DFT results

r2SCAN meta-GGA predicts that Au5Hf (Cmmm, orthorhombic) has a color coordinate L* of 74, a colour parameter a* of 5, a b* of 5 and a colour coordinate C* (CIELAB) of 7.